Computed values

r²SCANh predicts that Ba24Hf5ReO36 (P-3) has a D_calc of 6.88 g cm⁻³ and a ΔE vs. competing phases of 50 meV per atom.
r²SCAN+rVV10 gives a (010)-oriented surface of Ag2CdGeS4 (Pmn21) a semilocal electron affinity χ = E_vac − E_C of 4.63 eV and an E_vac − E_VBM (semilocal DFT) of 5.70 eV.